{"compound": "CdZnGeSe4", "space_group": "I-4", "system": "under uniaxial strain of -2.4% in the [100] direction", "method": "PET-MAD-S 1.6+D3(BJ) (machine-learned potential)", "energy relative to the unstrained structure [meV per atom]": 1.103, "axial stress under uniaxial loading (tensile positive) [GPa]": -0.623}
{"compound": "hexagonal Ga2S3", "space_group": "P61", "system": "+1% biaxial strain in the (11-20) plane", "method": "DFT (PBEsol)", "energy relative to the unstrained structure [meV per atom]": 1.164, "mean biaxial stress (tension positive) [GPa]": 0.860}
{"compound": "Cd2HgZnSe3S", "space_group": "Pmm2", "system": "+2.4% biaxial (001) strain at constant perpendicular cell length", "method": "Stillinger-Weber (force field)", "energy relative to the unstrained structure [meV per atom]": 12.05, "mean biaxial stress (tension positive) [GPa]": 2.988}
{"compound": "ordered Mg0.75Hg0.25Se", "space_group": "P-43m", "system": "+1.6% biaxial strain parallel to (111)", "method": "DFT (r2SCAN)", "energy relative to the unstrained structure [meV per atom]": 3.719, "mean biaxial stress (tension positive) [GPa]": 1.384}
{"compound": "CdY2Ag", "space_group": "P4/mmm", "system": "+2.4% biaxial strain parallel to (001)", "method": "mBEEF", "remark": "doubtful", "energy relative to the unstrained structure [meV per atom]": 8.124}
{"compound": "MgZnSn2As4", "space_group": "I-4", "system": "+2% biaxial (100) strain at constant perpendicular cell length", "method": "DFT (r2SCAN)", "energy relative to the unstrained structure [meV per atom]": 8.127, "mean biaxial stress (tension positive) [GPa]": 2.353}
{"compound": "ordered Mg0.25Hg0.75S", "space_group": "P3m1", "system": "applied [1-100]–[0001] shear of +6.75%", "method": "r2SCAN+D3(BJ)", "energy relative to the unstrained structure [meV per atom]": 4.478, "shear stress [GPa]": 0.860}
{"compound": "Y2ZnIn", "space_group": "P4/mmm", "system": "under uniaxial strain of +2.4% in the [001] direction", "method": "MACE-MPA-0 (machine-learned potential)", "energy relative to the unstrained structure [meV per atom]": 1.620, "axial stress under uniaxial loading (tensile positive) [GPa]": 0.850}